1. SiOCH, modeled as methylated amorphous SiO2 with 2.8 Si-CH3 and 1.4 OH per nm², TiCl4 adsorbed, surface cell area 1.45 nm²: transition-state theory on r²SCAN+rVV10 (remark: not checked against measurements; one patch of a glass that a learned potential made; the slab may have a lower form) Arrhenius activation energy E_a,des for desorption of the intact molecule, T = 250 °C 0.47 eV, lg(A/s⁻¹) for desorption of the undissociated molecule, T = 250 °C 16.8, base-10 logarithm of the rate constant for desorption of the intact molecule in s⁻¹ at 150 °C 11.1, base-10 logarithm of the rate constant for desorption of the intact molecule in s⁻¹ at 250 °C 12.2, base-10 logarithm of the rate constant for desorption of the intact molecule in s⁻¹ at 350 °C 13.0